First-principles data

[PET-MAD-S 1.6 (machine-learned potential)] rhombohedral CsN3 [R-3m]: elastic constant C44 = 0.85 GPa, Poisson's ratio (Hill average) = 0.412